Computed values

beta-Ga2O3 [#12], As replacing Ga (AsGa), charge +1, spin 1/2, on the Ga site with 4 O at a mean 1.84 Å, about Cs symmetry, nucleus: Ga with 6 O at 1.93 to 2.07 Å, 3.35 Å from the atom with the most spin, mean of 2 alike by r2SCAN on HSE06 geometries (remark: this charge is never the stable one; the isotropic part lacks core polarization; in a test radical the isotropic part was over 25% off the all-electron value) => A_iso(⁶⁹Ga) 45.2 MHz, dipolar hyperfine coupling T(⁶⁹Ga) (A∥ = A_iso + 2T) 2.73 MHz
gas-phase abstraction Ti(CH3)2Cp2 + O → Ti(CH2)(CH3)Cp2 + OH by ωB97X-D3(BJ) => reaction entropy change ΔS at 298 K and a pressure of 1 bar 30.6 J/(mol K), ZPE contribution to the enthalpy of reaction -11.9 kJ/mol
a (110) superlattice of perovskite SrTiO3 and SrSnO3, 1 and 1 cation planes in turn, stress-free, space group P21, pseudocubic axes a ≤ b, single domain at 0 K and fixed strain by r2SCAN+rVV10 with PBEsol's Born charges and ε∞ (remark: this method missed its lab check; omits the quantum motion that keeps real SrTiO3 non-polar) => lowest principal value of the static dielectric constant κ 24.2, second-largest eigenvalue of the total (electronic + ionic) dielectric tensor 25.7, maximum principal static relative permittivity 31.9
hydroxylated m-HfO2(001) slab with 7.6 bridge-bonded OH per nm² of surface, N atom (in C8H25N4Sn; bonded to H, 2 C and Sn; donating an H bond to O) of reacted Sn(NMe2)4 (turned into C8H25N4Sn (with H from the slab, on Hf and O)), coverage 0.95 per nm² by HSE06 ΔSCF on r2SCAN+rVV10 geometries (remark: its lab check passed, but had no case like this; other products may be lower) => BE(N 1s) relative to E_vac of the surface prior to adsorption (single-line experimental calibration) 405.02 eV